Simulation summary

* Hf3In3Al2 (P-62m, No. 189): HSE volume 20.6 Å³/atom
* Sc3Tl2InTe6 (C2/m, No. 12): PET-OMat-S (machine-learned potential) volume 31.9 Å³/atom